[RPBE + Boltzmann transport with electron-phonon scattering] RhTi2 in I4/mmm (remark: the same calculation in r2SCAN missed its lab check on Hall coefficients for a constant mean free path): ordinary RH at 295 K (H ∥ a, low-field limit, negative if electron-like) = -0.218 ×10⁻¹⁰ m³/C, RH (ordinary, B → 0, B ∥ c, T = 295 K, negative if electron-like) = 5.04 ×10⁻¹⁰ m³/C, directionally averaged low-field Hall coefficient R0 at T = 295 K = 1.53 ×10⁻¹⁰ m³/C, Hall mobility μH limited by electron-phonon scattering (T = 295 K, from orientationally averaged quantities) = 14 cm²/(V s)
[r2SCAN+SOC + Boltzmann transport with a constant mean free path] MgSr in Pm-3m, crystal structure from r2SCAN (remark: the same calculation in r2SCAN missed its lab check): low-field ordinary Hall constant at 295 K (positive if hole-like) = 1.06 ×10⁻¹⁰ m³/C